Calculated properties

* interstitial O near the a-Al2O3/a-InGaZnO4 interface, 0.5 Å into the amorphous InGaZnO4 from interface 1, bonded to 1 O at charge +2, bonded to 2 Ga + 1 Zn at charge -2: HSE06 hybrid DFT (remark: one site in one model; includes a wider rearrangement of the stack; the defect moves or rebonds away from this site; this method missed its lab check) U_eff = E(q+1) + E(q−1) − 2E(q) at q = 0 0.66 eV
* N on O's site in amorphous Ga2O3, at an O site originally bonded to Ga at 1.86 Å, Ga at 1.94 Å, Ga at 2.05 Å, Ga at 2.08 Å: DD-PBE0 (remark: a learned potential made the glass; not checked against measurements, and a related check on crystals missed; a single hole may be bound too weakly; one site in one model) effective correlation energy U_eff -0.48 eV